compound; space group; method; formation energy from the elements [eV atom⁻¹]
SiC3O8; C2; SevenNet-l3i5+D3(BJ) (machine-learned potential); -1.3